crystal	symmetry	case	functional	remark	work function Φ [eV]
SrAuBi2	-	(100) film, about 7 Å thick (on the ordered crystal's own axes)	r²SCAN	-	3.42
Ca<sub>2</sub>PtAu	P2<sub>1</sub>/m	(100) face, 10.8 Å film	SCAN+rVV10	-	2.63
L12 Pt3Sn	Pm-3m	(311) surface, 6.0 Å film	r²SCAN	-	4.96
La<sub>2</sub>CrAl<sub>3</sub>	P6<sub>3</sub>/mmc	(10-10) face, 14.8 Å film	r²SCAN+rVV10	-	2.91
UHg<sub>2</sub>	P6/mmm	(11-20) face, 7.6 Å film	HSE06	-	3.94
Sr<sub>5</sub>AgO<sub>6</sub>	C2/m	(010) face, 10.5 Å film	r²SCAN+D4	-	2.45
Sr<sub>2</sub>LaRh	R3m	(11-20) face, 4.1 Å film	r²SCAN	doubtful: the cells may differ in a second way, such as a distortion that only some of them made, so their differences needn't come from the stated change	2.41
AuSb	Fm-3m	(110) face, 10.0 Å film	r²SCAN	-	4.79